Calculated properties

Calculations on Y2NiPtC [P4/mmm] with r²SCAN yield a volume of 17.7 Å³/atom.

With r2SCAN+rVV10, we obtain for Ba2ZnBi2 [Ibam] a mean Bader charge (Ba) of 1.28 e, a mean Bader charge (Zn) of 0.09 e and a mean Bader charge (Bi) of -1.33 e.